DFT results

| compound | symmetry | method | remark | result |
|---|---|---|---|---|
| LaAgMgTe3 | P2_1/m | r²SCAN+rVV10 shifted to the HSE06 gap | - | refractive index n (λ → ∞) 3.08; electronic contribution to the dielectric constant 9.52; refractive index at 589 nm 3.72; optical anisotropy Δn in the long-wavelength limit 0.110; Δn at 589 nm 0.163; energy at which direct absorption first reaches 1 per micrometre 1.30 eV |
| Zr4InC2Sb | P-6m2 | DFT (r2SCAN) | - | electric field gradient (EFG) V_zz at indium nuclei -27.2 ×10²¹ V/m²; EFG asymmetry parameter η at the In site 0.00; magnitude of the In quadrupole coupling constant 508 MHz; highest ν_NQR(In) 84.6 MHz; electric field gradient (EFG) V_zz at carbon nuclei 0.13 ×10²¹ V/m²; EFG asymmetry parameter η at the C site 0.00 |
| YCrIn5 | P4/mmm | DFT (r2SCAN) | - | distance between the nearest chromium and indium atoms 2.81 Å; In–In nearest-neighbor distance 3.08 Å; distance between the nearest yttrium and indium atoms 3.25 Å |
| NaTl2MoF6 | Fm-3m | r²SCAN+U | - | average electron effective mass 0.47 m₀ |
| Zr6FeRu5 | Immm | DFT (r2SCAN) | metallic, and in good metals electrons carry most of the heat | K/μ 2.28; P-wave velocity V_P 5.68 km/s; v_t 2.99 km/s; mean sound velocity v_m 3.34 km/s; Debye temperature θ_D 386 K; amorphous limit of the lattice thermal conductivity 0.98 W m⁻¹ K⁻¹ |
| ordered PbI1.5Br0.5 | P6_3mc | r²SCAN+rVV10 shifted to the HSE06 gap | - | refractive index for 589 nm light polarised normal to the c axis 2.60; c-axis refractive index at 589 nm 2.53 |
| BaNb3S6 | P63/mcm | DFT (r2SCAN) | - | CIELAB lightness L* 65; CIELAB a* -3; b* -3; C* 4 |
| Tl3VCl6 | P2_1/c | r²SCAN+U+rVV10 | - | energy above hull (E_hull) 19 meV per atom; density 5.21 g/cc; ΔH_f (incl. SOC) -1.247 eV atom⁻¹ |
| calcium triphosphide (CaP3) | C2/m | DFT (r2SCAN) | - | energy above hull (E_hull) 34 meV per atom; cohesive energy 3.78 eV atom⁻¹; density 2.69 g/cc |
| Ag2CdO4 | I4_1/amd | r²SCAN + SOC | - | r2SCAN-calculated gap including spin-orbit effects 0.82 eV |
| Sc3MnRh4 | P4/mmm | DFT (r2SCAN) | - | ΔH_f -0.92 eV atom⁻¹ |
| C16H28N6O18P4Zn2 | P-1 | r²SCAN+rVV10 | - | energy above hull (E_hull) 198 meV per atom; cohesive energy 4.65 eV atom⁻¹; density 2.07 g/cc |
| Y2NS | R3m | DFT (r2SCAN) | - | ΔH_f -2.05 eV atom⁻¹ |
| AgGa9Al2 | C2/m | DFT (r2SCAN) | - | average net Bader charge per Ag atom -0.55 e; average net Bader charge per Ga atom -0.11 e; average net Bader charge per Al atom 0.78 e |
| CsBi(CO3)2 | C2/c | DFT (r2SCAN) | - | average net Bader charge per Cs atom 0.91 e; average net Bader charge per Bi atom 2.12 e; average net Bader charge per C atom 2.32 e; average net Bader charge per O atom -1.28 e |
| TlDyS2 | R-3m | hybrid DFT (HSE06) | 4f levels left out | computed smallest direct gap 3.20 eV; computed E_g^SOC 1.93 eV; computed SOC-corrected minimum direct gap 3.13 eV |
| CsTb2Ag3Se5 | Cmcm | r²SCAN+rVV10 | - | second-order elastic constant C44 23.8 GPa; second-order elastic constant C55 23.0 GPa; second-order elastic constant C66 17.7 GPa |
| C30H30Gd2N2O16 | P-1 | r²SCAN+rVV10 | - | mean Gd spin moment together with the spin it induces in its surroundings 7 μB |
| Sr3Au2Al4 | C2/m | DFT (r2SCAN) | - | ΔH_f -0.52 eV atom⁻¹ |
| PdAu2Bi | Pmmn | DFT (r2SCAN) | - | real part of the relative permittivity at 633 nm -9.6; optical dielectric constant (imaginary part, 633 nm) 22 |
| ScNiAl | Pnma | DFT (r2SCAN) | - | ρλ along the worst axis 23.9 ×10⁻¹⁶ Ω m² |
| Ca2Ru3Ir2B4 | Fmmm | DFT (r2SCAN) | - | ρλ along the worst axis 18.2 ×10⁻¹⁶ Ω m² |
| Sc6Ge2Te3S | C2/m | DFT (r2SCAN) | metallic, and in good metals electrons carry most of the heat | K/μ 1.52; P-wave velocity V_P 5.31 km/s; v_t 3.14 km/s; mean sound velocity v_m 3.48 km/s; Debye temperature θ_D 366 K; amorphous limit of the lattice thermal conductivity 0.80 W m⁻¹ K⁻¹ |
| BaCaMoF7 | P21/c | r²SCAN+U | - | average electron effective mass 29.00 m₀ |